crystal, space group, system, theory, result
Ru₅Ni₃, Im3̄m, -, MS-B86bl, density of states within about 0.2 eV of the Fermi level 1.161 states/eV per atom; spin polarisation near the Fermi level 23.62 %; largest spin moment on one atom 1.052 μB
Si₄AsN₃O₂, Cc, "P1-ordered, unlike-pair fraction 31%", mTASK, calculated band gap 4.56 eV
Fe₃MnSi₄, R3, -, rMS-RPBEl, net magnetic moment 0.53 μB per atom
CoNiAgSb₄, C2/m, "biaxial ε∥ = -1%, (010) plane", r²SCAN, longest distance from Co to its first shell of neighbours 2.816 Å
BaGa2GeO6, R3, R3 order with 33% unlike pairs, GGA-PBEsol, energy relative to the R-3 order with 67% unlike pairs 76.23 meV/atom
TaPt3Se8, C2/m, at 8 GPa, r2SCAN+D3(BJ), longest distance from Se to its first shell of neighbours 2.571 Å; change in volume -13.30 %
Bi3InSe6, R-3m, R-3m order with 0% unlike pairs, r2SCAN+D3(BJ), formation energy -0.49 eV per atom
CaY₂ZrO₆, R3, sheared by +4.5% between the [0001] and [112̄0] axes, GGA-PBEsol, calculated band gap 4.55 eV